Computed values

When LaYScAlO6 (-112) in P-1, triclinic is calculated with r2SCAN, the surface energy is 1.37 J/m2.
When Tl2Ge2O7 (20-1) in C2/m, monoclinic is calculated with r2SCAN, the surface energy is 0.86 J/m2.
When the (01-12) surface of vanadium nitride (V4N) in P3121, trigonal is calculated with r2SCAN, the surface energy is 2.48 J/m2.
We ran PBEsol on intermetallic Y3CoNi2Al3 (21-30) in P-62m, hexagonal (spin polarisation off) and found that its surface energy is 1.63 J/m2.
When the (122) surface of Ti3P in Pnma is calculated with PBEsol, the surface energy is 2.26 J/m2.
When the (210) surface of CdIn2GeN4 in Pmn21 is calculated with r2SCAN, the surface energy is 1.53 J/m2.
When the (211) surface of Er4Ir7Ga6 in Im-3m is calculated with r2SCAN, the surface energy is 1.71 J/m2.
When the (001) surface of CoNi in Pmma is calculated with r2SCAN, the surface energy is 2.39 J/m2.
When intermetallic LaErIr2 (114) in P4/mmm, tetragonal is calculated with PBEsol, the surface energy is 1.42 J/m2.
We ran r2SCAN on the (130) surface of Ni3P in I-4 (no spin) and found that its surface energy is 1.85 J/m2.
We ran r2SCAN on the (10-13) surface of ZrTi2W2AlC4 in P63/mmc and found that its surface energy is 2.54 J/m2.
We ran r2SCAN on intermetallic ThNi4Al (041) in Cmmm, orthorhombic (spin polarisation off) and found that its surface energy is 1.88 J/m2.
When ordered In0.5Al0.5N (210) in Pna21, orthorhombic is calculated with r2SCAN, the surface energy is 1.90 J/m2.
When the (01-15) surface of InSn2ON3 in R-3m is calculated with r2SCAN, the surface energy is 1.70 J/m2.
When the (111) surface of cobalt rhodium beryllium silicide (Co2Rh2Be3Si) in P-4m2, tetragonal (spin polarisation off) is calculated with r2SCAN, the surface energy is 2.80 J/m2.
We ran r2SCAN on the (11-20) surface of tantalum cobalt boride (Ta6CoB2) in P-62m, hexagonal (spin polarisation off) and found that its surface energy is 2.95 J/m2.